Within RPBE//rev-vdW-DF2, dissociation of adsorbed SiF3CH3 into SiF2CH3* and F* on Si-terminated TaSi2(10-12) (remark: not checked against measurements) is found to have a surface reaction energy ΔE, each adsorbate in its own cell of 0.21 eV.
HfO2 (polar orthorhombic, No. 29) doped with La and W on 6.25% and 3.12% of the cation sites respectively (stress-free, one quasi-random Hf29La2WO64 cell, uniform polarization reversal through the tetragonal structure) was studied in r2SCAN+rVV10 (remark: this method missed its lab check; real films switch at far lower fields), where its forward intrinsic coercive field (maximum-slope estimate from the switching path) equals 11.6 MV/cm and its intrinsic coercive field from the maximum slope of the switching path, backward equals 13.8 MV/cm.